DFT results

YNi2Ga (space group P63/mmc), (10-10) surface, 10.6 Å film
functional: DFT (LDA)
remark: doubtful: it includes the strain energy of another functional's geometry
surface energy σ: 2.2 J/m2

tetragonal Ni3La4Sb8 (space group P-4m2, no. 115), neutral La vacancy (13-fold site), pure-element reservoirs, 30-atom supercell
functional: SevenNet-l3i5 (machine-learned potential)
ΔE_f: 4.1 eV